DFT results

Crystal	Space group	Theory	r2SCAN gap with SOC [eV]
Na5TaS4Cl2	Amm2	r2SCAN + spin-orbit coupling	2.99